| Formula | Symmetry | System | Functional | Remark | Shortest interatomic distance d(Zr–N) at the highest stress for pairs that were neighbours before straining [angstrom] | max. Zr-N interatomic distance at max. stress (zero-strain neighbor list) [angstrom] |
|---|---|---|---|---|---|---|
| NZr | Fm-3m | sheared along [1-10] on (110), cell otherwise free to relax | r2SCAN meta-GGA | past the first instability in r2SCAN | 2.17 | 2.59 |